| crystal | symmetry | system | functional | remark | result | experimental value |
|---|---|---|---|---|---|---|
| In4AuSbAs4 | Imm2, orthorhombic | - | MACE-MPA-0 (machine-learned potential) | - | transverse speed of sound in a polycrystal 1.760 km/s; elastic Debye temperature 189.6 K | - |
| iridium oxide | P4_2/mnm, tetragonal | -3% uniaxial strain along [001] | LAK | - | density of states within about 0.2 eV of the Fermi level 0.517 states/eV per atom; energy relative to the unstrained cell 15.55 meV/atom; uniaxial stress, positive in tension -14.28 GPa | - |
| CsScCdBr6 | P312, trigonal | - | LDA | - | formation energy -1.8 eV/atom | - |
| Mg2Cd3SSe4 | R3m | - | PET-MAD-S 1.6 (machine-learned potential) | without LO-TO splitting | highest zone-center phonon 337 cm-1 | - |
| YInGaAlN4 | Pm, monoclinic | - | r2SCAN+D3(BJ) | without LO-TO splitting | highest zone-center phonon 733 cm-1 | - |
| Ca3Al2Te6 | R3, rhombohedral | -3% biaxial strain in the (0001) plane, other dimensions held | PBEsol | - | mean distance to the nearest neighbour 2.712 Å; shortest distance from Al to its first shell of neighbours 2.560 Å; longest distance from Al to its first shell of neighbours 2.676 Å | - |
| Ag | Fm-3m | +2% uniaxial strain along [110] | PBEsol | - | electron-phonon coupling constant λ 0.127; electrons' mean free path at 300 K 51.75 nm | unstrained Ag (Fm-3m): electron–phonon coupling constant = 0.1 (point-contact (transport-like) lambda, free-electron model, point-contact spectroscopy) |
| LaC8 | P6/mmm, hexagonal | - | PBEsol | - | volume 11 Å³/atom | - |